Task: estimate the r2SCAN+U result for orthorhombic FeLiP3O9 in No. 19.
Answer: elastic constant C11 148 GPa, elastic constant C12 58.6 GPa, elastic constant C13 52.3 GPa, elastic constant C22 135 GPa, elastic constant C23 32.2 GPa and elastic constant C33 131 GPa

Q: What does r²SCAN give for tetragonal Pd5GeAs in No. 123?
A: The worst-axis ρ_0λ is 15.8 ×10⁻¹⁶ Ω m².

Q: What does r2SCAN+SOC give for monoclinic C2H14N2O16P4Sc2 in No. 13?
A: The magnitude of the valence-band spin splitting is 0.00 meV, the spin-splitting coefficient α_VB is 0.00 eV Å, the spin splitting of the conduction band is 0.00 meV and the spin-splitting strength α in the conduction band is 0.00 eV Å.

Task: estimate the r²SCAN result for tetragonal Ag3FeTi8 in No. 123.
Answer: magnetic moment 0.00 Bohr magnetons per atom

Q: What does r²SCAN give for rhombohedral Zn3Rh3Sb in No. 166?
A: The avg. Bader vol. (Rh) is 17.6 Å³, the avg. Bader vol. (Zn) is 12.6 Å³ and the avg. Bader vol. (Sb) is 19.3 Å³.

Task: estimate the r²SCAN result for Na4MgH6 in Cc.
Answer: electron effective mass m* 1.40 mₑ

Q: What does r²SCAN give for orthorhombic Ga4ZnCo in No. 72?
A: The ε_1 at 633 nm is 0.14 and the imaginary part of the dielectric function at 633 nm is 26.

Task: estimate the r²SCAN result for rhombohedral BiY5P4 in No. 166.
Answer: d_NN(Y–P) 2.80 Å and d_NN(Y–Bi) 3.15 Å

Task: estimate the r²SCAN result for monoclinic K2PtC4N4I2 in No. 14.
Answer: bulk modulus K 13 GPa

Q: What does r2SCAN+rVV10 give for orthorhombic C6H4CoN4O2 in No. 19?
A: The bulk modulus K is 18 GPa.

Task: estimate the r²SCAN result for Cu3GeSeS3 in Cm.
Answer: avg. Bader vol. (Cu) 13.5 Å³, avg. Bader vol. (Ge) 14.2 Å³, avg. Bader vol. (Se) 26.1 Å³ and avg. Bader vol. (S) 22.9 Å³

Q: What does r2SCAN+rVV10 shifted to the HSE06 gap give for triclinic PaICl6 in No. 2?
A: The photon energy hν at the 1 per micron onset of direct absorption is 3.04 eV, the computed absorption onset relative to the band gap is 0.22 eV, the photon energy hν at the 10 per micron onset of direct absorption is 3.29 eV, the linear absorption coefficient (direct transitions, 589 nm) is 0.00 per μm and the ideal PCE at 0.5 μm absorber thickness (direct transitions only) is 4.1 %.